Simulation summary

- Bi2Sn3S8 [C2/m]: r2SCAN+rVV10 (remark: has imaginary modes) frequency of the most unstable phonon mode -22 cm^-1